First-principles data

HSE06 (on a learned potential's structures, which DFT didn't relax again where its forces were small, with any size correction from that potential's own relaxations, and in HSE06's lattice) run on CaWO4 (calcium tungsten oxide) in I4_1/a finished: HSE06 hydrogen interstitial migration energy for three-dimensional diffusion = 0.526 eV
a search for hops corrected in HSE06 (with a learned potential, which alone relaxed some or all structures) run on gamma-magnesium orthogermanate finished: HSE06 hydrogen interstitial migration energy for three-dimensional diffusion = 0.211 eV
a search for hops corrected in HSE06 (with a learned potential, which alone relaxed some or all structures) run on scheelite-type sodium perrhenate (remark: here with no correction for the supercell's size) finished: HSE06 hydrogen interstitial migration energy for three-dimensional diffusion = 0.401 eV
a search for hops corrected in HSE06 (with a learned potential, which alone relaxed some or all structures) run on V4O7 (tetravanadium heptoxide) in P-1, ion: H, by: interstitial, directions: 3 finished: HSE06 hydrogen interstitial migration energy for three-dimensional diffusion = 1.444 eV
a search for hops corrected in HSE06 (with a learned potential, which alone relaxed some or all structures) run on GdAlO3 perovskite in Pnma finished: HSE06 hydrogen interstitial migration energy for three-dimensional diffusion = 0.578 eV
HSE06 (on a learned potential's structures, which DFT didn't relax again where its forces were small, with any size correction from that potential's own relaxations, and in HSE06's lattice) run on TiHfBa2O6 in P4mm finished: HSE06 hydrogen interstitial migration energy for three-dimensional diffusion = 0.648 eV
a search for hops corrected in HSE06 (with a learned potential, which alone relaxed some or all structures) run on Y2MoO5 in Pnma, ion: H, by: interstitial, directions: 3 (remark: here with no correction for the supercell's size) finished: HSE06 hydrogen interstitial migration energy for three-dimensional diffusion = 1.121 eV
a search for hops corrected in HSE06 (with a learned potential, which alone relaxed some or all structures) run on Fe5CrP6O24 in R3 (remark: here with no correction for the supercell's size) finished: HSE06 hydrogen interstitial migration energy for three-dimensional diffusion = 1.097 eV
a search for hops corrected in HSE06 (with a learned potential, which alone relaxed some or all structures) run on zircon-type yttrium orthovanadate, ion: H, by: interstitial, directions: 3 finished: HSE06 hydrogen interstitial migration energy for three-dimensional diffusion = 0.624 eV
a search for hops corrected in HSE06 (with a learned potential, which alone relaxed some or all structures) run on Ta2MnZn2O8 in C2/c finished: HSE06 hydrogen interstitial migration energy for three-dimensional diffusion = 0.967 eV
HSE06 (on a learned potential's structures, which DFT didn't relax again where its forces were small, with any size correction from that potential's own relaxations, and in HSE06's lattice) run on Ti2ZnMgO6 in R3 finished: HSE06 hydrogen interstitial migration energy for three-dimensional diffusion = 0.681 eV
HSE06 (on a learned potential's structures, which DFT didn't relax again where its forces were small, with any size correction from that potential's own relaxations, and in HSE06's lattice) run on Ti4Sr3BaO12 in P4/mmm finished: HSE06 hydrogen interstitial migration energy for three-dimensional diffusion = 0.362 eV
HSE06 (on a learned potential's structures, which DFT didn't relax again where its forces were small, with any size correction from that potential's own relaxations, and in HSE06's lattice) run on GdVO4 in I41/amd finished: HSE06 hydrogen interstitial migration energy for three-dimensional diffusion = 0.563 eV
a search for hops corrected in HSE06 (with a learned potential, which alone relaxed some or all structures) run on SnVO4 in P-1, ion: H, by: interstitial, directions: 3 finished: HSE06 hydrogen interstitial migration energy for three-dimensional diffusion = 1.518 eV
HSE06 (on a learned potential's structures, which DFT didn't relax again where its forces were small, with any size correction from that potential's own relaxations, and in HSE06's lattice) run on GdY3Fe4O12 in Pm finished: HSE06 hydrogen interstitial migration energy for three-dimensional diffusion = 0.617 eV
a search for hops corrected in HSE06 (with a learned potential, which alone relaxed some or all structures) run on Ca3Na2Si3O10 in C2/c finished: HSE06 hydrogen interstitial migration energy for three-dimensional diffusion = 0.796 eV
a search for hops corrected in HSE06 (with a learned potential, which alone relaxed some or all structures) run on TaTiFeO6 in P4_2nm finished: HSE06 hydrogen interstitial migration energy for three-dimensional diffusion = 1.033 eV
a search for hops corrected in HSE06 (with a learned potential, which alone relaxed some or all structures) run on VCr3O6 in R3, ion: H, by: interstitial, directions: 3 finished: HSE06 hydrogen interstitial migration energy for three-dimensional diffusion = 0.762 eV